crystal, symmetry, system, functional, result, lab value
Ac2MgS4, Fddd, -, r²SCAN, density 4.79 g/cm³; energy above competing phases 131 meV/atom; cohesive energy 5.10 eV/atom, -
VCoNi5, Cm, -, r²SCAN, density 8.86 g/cm³; cohesive energy 4.73 eV/atom; states at Fermi level 0.963 per eV per atom, -
Sc3Ni4Ge4, Immm, -, r²SCAN, density 6.68 g/cm³; energy above competing phases -22 meV/atom; cohesive energy 4.97 eV/atom; states at Fermi level 0.46 per eV per atom, -
RbMn2S4, P2/m, -, PBE, density 3.40 g/cm³; cohesive energy 3.74 eV/atom; states at Fermi level 0.50 per eV per atom, -
LaOs2Al2B, P4/mmm, -, r²SCAN, density 9.59 g/cm³; energy above competing phases -31 meV/atom; states at Fermi level 0.306 per eV per atom, -
Cs3Co2(ClO4)Cl6, Amm2, -, r2SCAN+U+rVV10, density 3.46 g/cm³; energy above competing phases 35 meV/atom, -
Zr3TiPt2, Fd-3m, -, r²SCAN, density 10.23 g/cm³; energy above competing phases 56 meV/atom; cohesive energy 6.32 eV/atom; states at Fermi level 0.94 per eV per atom, -
HfZrGe4, Amm2, -, r²SCAN, density 8.61 g/cm³; energy above competing phases -1 meV/atom; cohesive energy 5.15 eV/atom; states at Fermi level 0.27 per eV per atom, -
BaRhB, P4/nmm, -, r2SCAN+rVV10, density 5.63 g/cm³; cohesive energy 5.24 eV/atom; states at Fermi level 0.462 per eV per atom, -
CoFeCl6, Fdd2, -, r2SCAN+U+rVV10, density 2.99 g/cm³, -
AgBiO2, P21/m, -, r²SCAN, density 8.09 g/cm³; cohesive energy 3.56 eV/atom, -
GdCu, Pm-3m, -, r²SCAN, density 8.63 g/cm³; energy above competing phases 13 meV/atom; cohesive energy 4.12 eV/atom; states at Fermi level 0.51 per eV per atom, -
Li2PaSe3, Immm, -, r2SCAN+rVV10, density 5.83 g/cm³; energy above competing phases -17 meV/atom; cohesive energy 4.57 eV/atom, -
TlVF3, Pm-3m, -, r2SCAN+U, density 7.05 g/cm³; energy above competing phases -13 meV/atom, -
MnTcO4, I4_1md, -, r²SCAN, density 5.93 g/cm³; energy above competing phases 10 meV/atom; cohesive energy 5.30 eV/atom; states at Fermi level 0.27 per eV per atom, -
Li2TiF4, Fd-3m, -, r2SCAN+U, density 2.94 g/cm³; energy above competing phases 171 meV/atom, -
FeZrF6, R-3, -, r²SCAN, density 3.51 g/cm³; energy above competing phases 24 meV/atom; cohesive energy 5.35 eV/atom, -
LaGd(NH2)6, R-3, -, r2SCAN+rVV10, density 3.38 g/cm³; energy above competing phases -17 meV/atom; cohesive energy 3.92 eV/atom, -
MnPdAs, P4/nmm, -, r²SCAN, density 8.03 g/cm³; cohesive energy 3.82 eV/atom; states at Fermi level 0.286 per eV per atom, -
FePt2AuO6, Cmmm, -, r2SCAN+U, density 10.52 g/cm³, -
K2C2O5, P2_1, -, r²SCAN, density 2.41 g/cm³; energy above competing phases -37 meV/atom; cohesive energy 5.23 eV/atom, -
tetragonal Co2NiGa, I4/mmm, -, r²SCAN, density 8.93 g/cm³; energy above competing phases 93 meV/atom; states at Fermi level 0.73 per eV per atom, -
LiZn4N3, Imm2, -, r²SCAN, density 5.87 g/cm³; energy above competing phases 96 meV/atom; cohesive energy 2.80 eV/atom, -
PbCl2-type EuCl2, -, -, PBE, density 4.73 g/cm³; energy above competing phases 20 meV/atom; cohesive energy 4.00 eV/atom, "density 4.9 g/cm³ (PbCl2 type, 298 K, X-ray diffraction)"
Mg5RhPt4, P4/mmm, treated as non-magnetic, r²SCAN, density 10.91 g/cm³; cohesive energy 4.49 eV/atom; states at Fermi level 0.23 per eV per atom, -
Cs4BTe2I3, C2/m, -, r²SCAN, density 4.19 g/cm³; energy above competing phases 134 meV/atom; cohesive energy 2.89 eV/atom, -
ZnInGaS4, R3m, -, r2SCAN+rVV10, density 4.22 g/cm³; energy above competing phases 84 meV/atom; cohesive energy 3.59 eV/atom, -
As2PoTe2, C2/m, -, r2SCAN+rVV10, density 6.86 g/cm³; energy above competing phases 31 meV/atom; cohesive energy 2.69 eV/atom, -
CeCoCu, Cmcm, -, r²SCAN, density 8.86 g/cm³; cohesive energy 4.22 eV/atom; states at Fermi level 0.994 per eV per atom, -
KVI3, Fddd, -, r2SCAN+U+rVV10, density 4.06 g/cm³; energy above competing phases 84 meV/atom, -
MnPdCl6, P-31m, -, r2SCAN+U+rVV10, density 3.16 g/cm³; energy above competing phases 53 meV/atom, -
RbKFe4S6, Amm2, -, r²SCAN, density 3.16 g/cm³; energy above competing phases 0 meV/atom; cohesive energy 4.08 eV/atom, -